Calculated properties

r2SCAN+rVV10 with HSE06 band edges gives a GaS/In2Se3-tet heterobilayer a conduction-band edge of the top layer above that of the bottom layer of 0.452 eV. r2SCAN+rVV10 with HSE06 band edges predicts that RbNdSe₂(10-14) (R-3m)/MoTe₂(0001) (P6₃/mmc) (remark: 4f levels left out) has a valence-band edge of the film above that of the substrate of -0.0141 eV and a conduction-band edge of the film above that of the substrate of 1.29 eV.